(100)-oriented orthorhombic strontium tetraborate surface (space group Pmn2$_{1}$, No. 31), B termination above 2 O and, on the other side, SrO termination above B by r²SCAN → averaged surface energy E$_{surf}$ 1.31 J/m2, E − E$_{VBM}$ of occupied surface states 0.49 eV, half the trace of the mean surface stress tensor (tensile positive) 0.5 N/m
YB2C2 (space group P4/mbm), (001) surface, ending in Y over B2C2 and, on the other side, ending in B2C2 over Y by r²SCAN → averaged surface energy E$_{surf}$ 1.81 J/m2, half the trace of the mean surface stress tensor (tensile positive) 1.6 N/m
(100)-oriented orthorhombic SnAl$_{4}$O$_{7}$ surface (space group Pmn2$_{1}$, No. 31), SnO termination above AlO and, on the other side, AlO termination above O by r²SCAN → averaged surface energy E$_{surf}$ 1.06 J/m2, offset of the empty surface band minimum below the bulk CBM 0.57 eV, half the trace of the mean surface stress tensor (tensile positive) -0.4 N/m
LuCoC (space group P42/mmc), (103) surface, ending in half a plane of Co over Lu, CoC1.5 (out of CoC2) and Lu and, on the other side, ending in 0.5 C (out of CoC2) over half a plane of Co and Lu by r²SCAN → averaged surface energy E$_{surf}$ 2.24 J/m2, half the trace of the mean surface stress tensor (tensile positive) 0.7 N/m
(001)-oriented D022 vanadium trialuminide surface, VAl termination above 2 Al and, on the other side, 2 Al termination above VAl by r²SCAN → averaged surface energy E$_{surf}$ 2.23 J/m2, half the trace of the mean surface stress tensor (tensile positive) 1.5 N/m
(001)-oriented tetragonal InCa surface (space group I4/mmm, No. 139), 2 Ca termination above Ca and, on the other side, Ca termination above 4 In by r²SCAN → averaged surface energy E$_{surf}$ 0.95 J/m2, half the trace of the mean surface stress tensor (tensile positive) 0.4 N/m
(100)-oriented tetragonal Al$_{4}$CoMn$_{3}$ surface (space group P4/mmm, No. 123), Mn$_{3}$Co termination above 4 Al and, on the other side, 4 Al termination above Mn$_{3}$Co by r²SCAN → averaged surface energy E$_{surf}$ 2.06 J/m2, half the trace of the mean surface stress tensor (tensile positive) 1.4 N/m
(011)-oriented orthorhombic EuNaAsS$_{4}$ surface (space group Ama2, No. 40), Na termination above 2 S and, on the other side, As termination above S by r²SCAN → averaged surface energy E$_{surf}$ 0.27 J/m2, half the trace of the mean surface stress tensor (tensile positive) 1.3 N/m
(111)-oriented cubic Pd$_{3}$YS$_{4}$ surface (space group Pm$\bar{3}$n, No. 223), Pd$_{3}$S$_{4}$ termination above Y and, on the other side, Y termination above Pd$_{3}$S$_{4}$ by r²SCAN → averaged surface energy E$_{surf}$ 0.86 J/m2, half the trace of the mean surface stress tensor (tensile positive) 1.2 N/m
Ag3AsO4 (space group P-43n), (211) surface, ending in 2 O over Ag and, on the other side, ending in O over Ag by r²SCAN → averaged surface energy E$_{surf}$ 0.54 J/m2, half the trace of the mean surface stress tensor (tensile positive) 0.0 N/m
Sc3CS2 (space group Immm), (011) surface, ending in half a plane of S over Sc by r²SCAN → averaged surface energy E$_{surf}$ 1.25 J/m2, half the trace of the mean surface stress tensor (tensile positive) 1.1 N/m
(110)-oriented cubic Al$_{20}$Cr$_{2}$Ca surface (space group Fd$\bar{3}$m, No. 227), 3 Al (out of 5 Al) termination above CrAl and, on the other side, 2 Al termination above 2 Al (out of 5 Al) and CaCrAl$_{5}$ by r²SCAN → averaged surface energy E$_{surf}$ 1.13 J/m2, half the trace of the mean surface stress tensor (tensile positive) 2.1 N/m
(111)-oriented cubic Cr$_{2}$AgS$_{4}$ surface (space group Fd$\bar{3}$m, No. 227), a half layer of S termination above Ag and, on the other side, a half layer of S termination above S by r²SCAN → averaged surface energy E$_{surf}$ 0.91 J/m2, half the trace of the mean surface stress tensor (tensile positive) 0.4 N/m
Sr4Cu3Mn2O4S4 (space group Ibam), (011) surface, ending in half a plane of Mn over S by r²SCAN → averaged surface energy E$_{surf}$ 0.86 J/m2, half the trace of the mean surface stress tensor (tensile positive) -0.1 N/m
(110)-oriented tetragonal CuAg$_{2}$AsSe$_{4}$ surface (space group I$\bar{4}$, No. 82), a half layer of Se termination above AgAs and, on the other side, a half layer of Se termination above Se and AgCu by r2SCAN+rVV10 → averaged surface energy E$_{surf}$ 0.50 J/m2, half the trace of the mean surface stress tensor (tensile positive) 0.7 N/m
(0001)-oriented trigonal CuNiSb$_{2}$ surface (space group P$\bar{3}$m1, No. 164), Sb termination above Ni and, on the other side, Cu termination above Sb by r²SCAN → averaged surface energy E$_{surf}$ 0.89 J/m2, half the trace of the mean surface stress tensor (tensile positive) 1.3 N/m
(110)-oriented monoclinic IrPdSr$_{3}$O$_{6}$ surface (space group C2/c, No. 15), SrO termination above O and, on the other side, Pd termination above O by r²SCAN → averaged surface energy E$_{surf}$ 1.23 J/m2, offset of the empty surface band minimum below the bulk CBM 0.21 eV, half the trace of the mean surface stress tensor (tensile positive) 1.0 N/m
(101)-oriented tetragonal Sr$_{2}$Sb surface (space group I4/mmm, No. 139), Sr termination above Sr and Sb and, on the other side, Sr termination above Sb by r2SCAN+rVV10 → averaged surface energy E$_{surf}$ 0.61 J/m2, half the trace of the mean surface stress tensor (tensile positive) 0.5 N/m
(0001)-oriented hexagonal PdNiSi surface (space group P$\bar{6}$2m, No. 189), Ni$_{3}$Si$_{2}$ termination above Pd$_{3}$Si and, on the other side, Pd$_{3}$Si termination above Ni$_{3}$Si$_{2}$ by r²SCAN → averaged surface energy E$_{surf}$ 1.97 J/m2, half the trace of the mean surface stress tensor (tensile positive) 1.6 N/m
(001)-oriented monoclinic V$_{3}$TiO$_{8}$ surface (space group Cm, No. 8), O termination above O, VO and V and, on the other side, O termination above O, VO and Ti by r²SCAN → averaged surface energy E$_{surf}$ 0.62 J/m2, half the trace of the mean surface stress tensor (tensile positive) 3.7 N/m
(0001)-oriented rhombohedral Al$_{7}$Au$_{3}$Ho surface (space group R$\bar{3}$c, No. 167), Ho termination above 3 Al and, on the other side, 3 Al termination above Au$_{3}$Al by r²SCAN → averaged surface energy E$_{surf}$ 1.64 J/m2, half the trace of the mean surface stress tensor (tensile positive) 1.3 N/m
ZrPtZn5 (space group P4/mmm), (100) surface, ending in ZrPtZn2 over 3 Zn and, on the other side, ending in 3 Zn over ZrPtZn2 by r²SCAN → averaged surface energy E$_{surf}$ 1.50 J/m2, half the trace of the mean surface stress tensor (tensile positive) 0.4 N/m
NbGa2Al (space group I-4m2), (101) surface, ending in half a plane of Ga over Al and, on the other side, ending in half a plane of Ga over Ga and Nb by r²SCAN → averaged surface energy E$_{surf}$ 1.74 J/m2, half the trace of the mean surface stress tensor (tensile positive) 1.8 N/m
YCr2Al20 (space group Fd-3m), (110) surface, ending in CrAl over 2 Al and, on the other side, ending in 2 Al over 5 Al by r²SCAN → averaged surface energy E$_{surf}$ 1.14 J/m2, half the trace of the mean surface stress tensor (tensile positive) 2.4 N/m